Task: estimate the DFT-r2SCAN result for the B<sub>Si</sub>–P<sub>Si</sub> complex in 3C-SiC (F-43m, #216) (polytype 3C, total charge Q = 0, local symmetry Cs).
Answer: mean P–C distance (defect P to 4 C neighbours) 1.830 angstrom, mean B–C distance (defect B to 3 C neighbours) 1.757 angstrom and net integrated spin magnetization 0 Bohr magnetons

Task: estimate the rev-vdW-DF2//r²SCAN+rVV10 result for the reaction Hf* + F* + SiCl4(g) → HfCl* + SiFCl3(g) at a top Hf atom (originally bonded to 6 F; already out on the surface, 6.3 Å from its lattice site) on fluorinated monoclinic HfO2(-111), with 18.3 F per nm² (in a rebuilt form of the surface, 1.31 nm² cell) (remark: not checked against measurements; the surface has many rebuilt forms, and lower ones may exist; the surface is metastable, as it has a lower form).
Answer: reaction energy for uptake of the ligand -0.23 eV

Task: estimate the HSE06+D3(BJ)//r²SCAN+rVV10 result for a 6-atom Re cluster on bare monoclinic HfO2(-111) (lowest form found, unreacted with the surface) (remark: the same calculation in r2SCAN+rVV10 missed its lab check; rests on an intact structure that is metastable against reacting with the surface).
Answer: E<sub>b</sub>/n relative to isolated adatoms (positive = attractive) 2.92 eV and fragmentation energy into adsorbed clusters of 4 and 2 atoms 4.15 eV

Task: estimate the DFT-r2SCAN result for the recoil ejection of SiF2 from the surface of reconstructed a-Si<sub>3</sub>N<sub>4</sub> surface with NH<sub>2</sub> and NH groups, further modified with 6.9 HF per nm² (entire SiF<sub>2</sub> fragment knocked perpendicularly away from the surface, initially held by 2 Si–N bonds with its Si atom 3.41 Å lower than the highest atom, lateral cell area 1.16 nm², 0 K) (remark: not checked against measurements; a learned potential made the glass).
Answer: unrelaxed binding energy of SiF<sub>2</sub> (cost of removal as a neutral unit, all atoms fixed) 8.58 eV

Q: What does r²SCAN with half a core hole give for an O atom (neighbours Ga at 1.86 Å (which has 4 O), In at 2.04 Å (5 O), In at 2.31 Å (5 O); 1.98 Å from the defect) at an O vacancy (charge +2; the missing O was bonded to 1 In and 2 Ga; nearest metals Ga at 2.2 Å, In at 2.2 Å, Ga at 2.8 Å, Zn at 3.0 Å and In at 3.1 Å) in amorphous In-Ga-Zn oxide (In:Ga:Zn = 2:3:1) (1 eV broadening, energy scale calibrated to ZnO's measured peak) (remark: such values missed their lab check; a learned potential made the glass)?
A: The O K-edge XANES onset energy at σ = 0.25 Mb is 531.37 eV, the intensity-weighted mean energy of the O K-edge absorption (528–548 eV) is 538.66 eV, the O K-edge XAS peak position (1st of 4 peaks) is 532.9 eV, the absorption peak position E<sub>peak</sub> at the O K edge (peak 2 of 4) is 539.1 eV, the O K-edge XAS peak energy E<sub>peak</sub> (3rd of 4) is 541.4 eV and the photon energy of the 4th of 4 absorption maxima at the oxygen K edge is 544.5 eV.

Task: estimate the optB86b-vdW on r²SCAN geometries result for dissolved Sc in orthorhombic TiSi (Pnma, #62) (Δμ<sub>i</sub> ≤ 0 and vacancy E<sub>f</sub> ≥ 0 as the only bounds on the rich limits, no limits from other compounds) (remark: the same calculation in r2SCAN missed its lab check).
Answer: equilibrium activation energy for diffusion by the Ti vacancy mechanism, relative to its most stable site (Ti-rich limit) 6.36 eV and equilibrium activation energy Q for diffusion via Ti vacancies in the Si-rich limit, measured from its lowest-energy site 4.81 eV

Q: What does ωB97M-V/SMD//B3LYP-D4 give for the intermediate in the aqueous oxidation of the Si-C bond of Si(OH)2F-CH3 (a cluster model of a low-k organosilicate) by peracetic acid (3 further explicit waters, etchant at 1 mol/L, multistep oxidation; at this point: adduct)?
A: The Si(central)–C(leaving) Wiberg index is 0.77, the q<sub>IAO</sub>(central Si) is 1.83 e and the net atomic charge of the leaving C from IAO population analysis is -0.93 e.

Task: estimate the DFT-HSE06 result for a Ge vacancy near the interface of SiO2 on Si0.75Ge0.25(110) strained to Si (4.8 Å into the Si0.75Ge0.25 from interface 1, at a site bonded to 1 Ge + 3 Si) (remark: one site in one model; the carrier is trapped on other atoms nearby; this method missed its lab check; includes rebonding).
Answer: defect transition level above the valence band of Si<sub>0.75</sub>Ge<sub>0.25</sub> for charge -1 → -2, without lattice relaxation after the transition 0.86 eV, structural relaxation energy after vertical charging, q = -1 to q = -2 0.28 eV and total mass-weighted displacement, -1/-2 3.0 amu^½ Å

Task: estimate the DFT-PBEsol result for tetragonal Al<sub>3</sub>V (I4/mmm, #139) (tI8 D0₂₂, stretched along [110] under uniaxial stress) (remark: not checked against measurements).
Answer: engineering strain at the peak of the tensile stress–strain curve 17.5 %

Q: What does r²SCAN+rVV10//rev-vdW-DF2 give for CH<sub>3</sub>O* on O-precovered Ru(10-15), 8.9 O nm⁻² (surface cell area 1.35 nm²) (remark: the same calculation in rev-vdW-DF2 missed its lab check on clean surfaces; the layer rearranges into a higher form than its reference, and a lower one may exist; the search may have missed a lower arrangement of the layer)?
A: The E<sub>f</sub> [CH<sub>4</sub>(g)/H<sub>2</sub>O(g)/H<sub>2</sub>(g) reference] is 0.54 eV and the shift in adsorption energy vs. the clean surface (positive if weaker) is 0.59 eV.

Q: What does HSE06 on r²SCAN geometries give for an O atom (bonded to 2 In and 1 Ga at 1.89 to 2.02 Å) in amorphous InGaO_x (In/Ga = 1/2) (defect-free, melt-quenched sample 5) (remark: such values missed their lab check; a learned potential made the glass)?
A: The ¹⁷O quadrupolar coupling constant C_Q is 6.33 MHz.

Task: estimate the HSE06-D3(BJ)//r²SCAN+rVV10 result for the reaction AsH2C(CH3)3(g) + CH3* → AsHC(CH3)3* + CH4(g) (exchange with a surface group; the molecule's H atom bonds to the surface group's C atom, and the rest of the molecule stays on the surface) at a surface In atom on otherwise bare InAs(110) (next to an H-covered As atom, in-plane cell area 1.57 nm²) (remark: not checked against measurements).
Answer: pre-reaction adsorption energy, negative when bound -1.26 eV, reaction energy from separated reactants to separated products -1.30 eV, energy of reaction from isolated reactants to adsorbed products, before any product desorbs -1.57 eV and desorption energy of the gaseous product 0.27 eV

Q: What does PBE0-D3(BJ) on r²SCAN+rVV10 geometries give for the reaction Ge-O + HBr → Ge-Br + H-O of one molecule with one Ge-O bond in GeO<sub>2</sub> in non-crystalline form (attack on Ge bonded to 4 O, cleaving one typical 1.75 Å bond to O that bridges 2 Ge at 135°) (remark: the same calculation in r2SCAN+rVV10 missed its lab check on reaction energies; a learned potential made the glass; the attacked bond doesn't fully break)?
A: The Δ<sub>r</sub>E relative to the infinitely separated molecule and glass, negative if exoergic is 0.35 eV.

Task: estimate the DFT-PBEsol result for Cl substituting for Cu at the Σ5 (310)[001] symmetric tilt grain boundary in fcc Cu (one Cl atom per 0.20 nm² of boundary, pulled along its normal at 0 K with the lateral lattice held, 40-site bicrystal 3.6 Å across at its narrowest with boundaries 12 Å apart, strain counted from the clean bicrystal's length, tension positive) (remark: not fully relaxed).
Answer: normal component of stress at 13.5% extension 5.3 GPa and normal component of stress at 15% extension 7.5 GPa

Task: estimate the ωB97X-D3(BJ) result for the gas-phase protolysis Si(CH3)3(OH) + H2O → Si(CH3)2(OH)2 + CH4.
Answer: internuclear separation of the reacting Si–C bond in the first reactant 1.87 angstrom, Mayer bond order (MBO) of the reactive Si–C bond in the first reactant 1.11, q<sub>Hirshfeld</sub>(Si) in the first reactant 0.44 e, H–O bond length (reacting bond, second reactant) 0.96 angstrom and Mayer bond order (MBO) of the reactive H–O bond in the second reactant 1.00

Q: What does LAK on r²SCAN geometries give for an O atom (bonded to 3 In and 1 Ga; to 2 In and 1 Ga without the defect; 2.74 Å from the defect) at an O vacancy with one H 2.6 Å away (charge -1; as H on metal; the missing O was bonded to 2 In and 1 Ga; the metals nearest to the vacant site are In at 1.4 Å, In at 1.9 Å, Ga at 2.2 Å, In at 3.4 Å and In at 3.4 Å) in amorphous InGaO_x (In/Ga = 2/1) (remark: such values missed their lab check; a learned potential made the glass; metals trap two of the electrons, and in HSE06 such forms are almost never as stable as charge +1; the sign means little, as η is near 1)?
A: The ¹⁷O quadrupolar coupling constant C_Q is 2.47 MHz.

Q: What does PBE0-D3(BJ)//ωB97X-D3(BJ) give for the gas-phase ion-pair formation e⁻ + Te(tBu)Cl → TeCl⁻ + tBu⁺ + e⁻ (remark: not checked against measurements)?
A: The thermodynamic threshold energy at 0 K is 6.47 eV.

Task: estimate the DFT-r2SCAN result for O_i point defect near the interface of a-ZrO<sub>2</sub> on a-Al<sub>2</sub>O<sub>3</sub> (1.2 Å into the amorphous Al2O3 from interface 2, bonded to 1 Al + 1 O + 1 Zr at charge 0, bonded to 2 Al + 1 Zr at charge -2, Fermi level at the VBM of amorphous ZrO2, against O2 molecules) (remark: one site in one model; the defect moves or rebonds away from this site; not converged with the cell's size; its depth differs with its charge; not checked against measurements).
Answer: E^f (q = -2) 3.25 eV

Q: What does RPBE//rev-vdW-DF2 give for adsorbed MoOCl<sub>2</sub> on the Si-terminated (110) surface of Mo<sub>3</sub>Si at a preadsorbed Si coverage of 17.7 atoms nm⁻² (surface cell area 1.35 nm²) (remark: the same calculation in rev-vdW-DF2 missed its lab check on clean surfaces; the search may have missed a lower arrangement of the layer)?
A: The surface binding energy of the adsorbate, E<sub>b</sub> (negative if bound) is -1.96 eV.

Task: estimate the PBEsol ΔSCF on r²SCAN+rVV10 geometries result for a Ga atom (in a molecule with no bond to the surface; bonded to 3 C) of intact adsorbed GaEt3 on uncovered (111) face of CoSi<sub>2</sub> with a terminal silicon–cobalt–silicon trilayer (surface coverage 0.91 nm⁻²) (remark: its lab check passed, but had no case like this; its calibration, in a metal, may not carry over; at best metastable, as a reacted form is lower; a charge-transfer final state, so the main line may lie higher).
Answer: Ga 2p3/2 core-level binding energy relative to E<sub>F</sub> (calibrated against one experimental peak) 1115.10 eV

Task: estimate the transition-state theory on r²SCAN+rVV10 with PBEsol's prefactor result for a single Fe atom adsorbed at the B step edge (triangular microfacet) of Pt(111) (remark: this method missed its lab check on barriers; the slab's magnetism may be an artefact).
Answer: step-edge diffusion hop rate per path along the lower side of the step at 25 °C 98000 s⁻¹, step-edge diffusion hop rate per path along the lower side of the step at 100 °C 2.9e+06 s⁻¹, step-edge diffusion hop rate per path along the lower side of the step at 250 °C 1.4e+08 s⁻¹ and step-edge diffusion hop rate per path along the lower side of the step at 400 °C 1.2e+09 s⁻¹

Q: What does DFT-HSE06 give for complex of Cr_Mo and a nearby H adatom in unsupported monolayer 2H-MoSe<sub>2</sub> (remark: the same atoms are lower as another defect; such sites, shapes and spins missed their lab check)?
A: The out-of-plane height of H above the monolayer's outer atomic plane in the -2 charge state is 1.18 angstrom and the Bader partial charge on the H atom, cell charge -2 is -0.11 e.

Q: What does rev-vdW-DF2 give for an ordered monolayer of the carboxylic acid C19H38O2 (R-COOH → RCOO* + ½ H2, R = octadecyl) on pristine Pd(111) (molecular coverage 4.36 nm⁻², 2 per periodic cell) (remark: not checked against measurements; r2SCAN+rVV10's magnetism here may be an artefact)?
A: The ΔE<sub>rxn</sub> per molecule (vs uncoated surface + gas, negative if favourable) is -1.78 eV, the area-normalised energy of reaction between the uncoated substrate and the vapour (negative when exothermic) is -7.8 eV/nm² and the work function of the bare surface is 5.57 eV.

Task: estimate the LAK on r²SCAN geometries result for an O atom (bonded to 2 In and 1 Ga; 3.92 Å from the defect) at interstitial H (charge +1; as a hydroxyl; nearest metals In at 2.5 Å, In at 2.7 Å, In at 2.9 Å, In at 3.2 Å and In at 3.3 Å) in amorphous InGaO_x (In/Ga = 3/1) (remark: such values missed their lab check; a learned potential made the glass).
Answer: ¹⁷O quadrupolar coupling constant C_Q 5.70 MHz

Q: What does DFT-r2SCAN give for an ordered alloy with As on 1 of 8 P sites in InP (F-43m, #216) (In<sub>8</sub>P<sub>7</sub>As (F-43m), uncharged cell, stretched in the [111] direction with all other strains free to relax) (remark: not checked against measurements; earlier instabilities weren't tested)?
A: The ideal strength in tension (first peak of the true stress vs. strain curve) is 12.2 GPa, the engineering strain at the peak of the tensile stress–strain curve is 16.4 % and the relative change in theoretical tensile strength σ<sub>th</sub> vs. the pure host is -2.8 %.

Q: What does LC-ωPBE-D3(BJ)/SMD//B3LYP-D4 give for the aqueous cleavage of the Sn-O bond of Sn(OH)3-OIn(OH)2(H2O) (a cluster model of an oxide of In, Ga, Zn or Sn, such as IGZO or ITO) by acid hydrolysis with H3O⁺ (with 3 extra water molecules treated explicitly, 1 mol L⁻¹ etchant, via hydrolysis) (remark: this method missed its lab check; the change with temperature is unreliable; the metal has fewer neighbors than in many solids, so may react far more easily than its film; the metal may hold too few waters; ωB97M-V's barriers on metals are below measured ones; forms with a further bridge, which can be much lower, were left out)?
A: The log10 of the Eyring rate constant per bond (s⁻¹) at 80 °C and 1 M etchant is 4.6 and the log10 of the Eyring rate constant per bond (s⁻¹) at 160 °C and 1 M etchant is 5.9.

Q: What does ωB97M-V//ωB97X-D3(BJ) give for the gas-phase dissociation Fe(dmbd)(CO)3⁻ (rearranged) → Fe(CO)3⁻ + dmbd (dmbd: 2,3-dimethylbutadiene) (remark: not checked against measurements; the double hybrid and the other functionals disagree; a ground state's spin is unsure)?
A: The reaction energy for dissociation at 0 K is 1.56 eV.

Q: What does ωB97M-V//ωB97X-D3(BJ) give for the gas-phase reaction of IrH(CO)<sub>3</sub> with CH<sub>3</sub>OH giving the oxidative-addition product IrH<sub>2</sub>(CH<sub>3</sub>O)(CO)<sub>3</sub> (remark: this method missed its lab check on activation energies)?
A: The activation enthalpy at 298 K relative to the separated reactants on the singlet surface is 124.1 kJ mol⁻¹.

Task: estimate the DFT-r2SCAN result for Br trapped at a vacancy of Ti in hexagonal Ti<sub>5</sub>Si<sub>3</sub> (P6<sub>3</sub>/mcm, #193) (energetically preferred Ti site, 5 Ti and 3 Si around Br, vacancy creation energy counted, Br supplied by Br<sub>2</sub> gas, removed Ti transferred to its elemental reservoir) (remark: not checked against measurements).
Answer: solution energy E<sub>sol</sub> excluding zero-point energy 2.27 eV and solution energy E<sub>sol</sub> including zero-point energy 2.30 eV

Q: What does DFT-HSE06 give for interstitial Cl in amorphous Ga2O3 (mean over 4 sites with 2 Ga around the defect's anion, Fermi level at the conduction band minimum, against ½Cl2) (remark: a learned potential made the glass; not checked against measurements)?
A: The defect formation energy E^f[X^q] for q = -1 is -1.25 eV.

Q: What does rev-vdW-DF2//r²SCAN+rVV10 give for the reaction Si4H10(g) → Si2H5* + Si2H5* (dissociative adsorption; Si2H5 goes to the Si rest atom and Si2H5 to the Si adatom) at an adatom and the nearest rest atom (bare Si and bare Si) on clean adatom-covered Si(111)-(2×2) surface (1.54 nm² surface cell) (remark: not checked against measurements)?
A: The pre-reaction adsorption energy, negative when bound is -0.56 eV and the reaction energy relative to the separated reactants is -2.23 eV.

Task: estimate the r²SCAN on HSE06 geometries result for the Mg<sub>Zr</sub>–V<sub>O</sub> complex in baddeleyite (ZrO<sub>2</sub>) (charge +1, spin 1/2, on the O site with 3 Zr at a mean 2.09 Å, about C1 symmetry, nucleus: Zr with 7 O at 2.03 to 2.27 Å, 2.21 Å from the atom with the most spin) (remark: this charge is never the stable one; the isotropic part lacks core polarization; in a test radical the isotropic part was over 25% off the all-electron value).
Answer: anisotropic component (A∥ − A<sub>iso</sub>)/2 of the ⁹¹Zr hyperfine tensor 0.37 MHz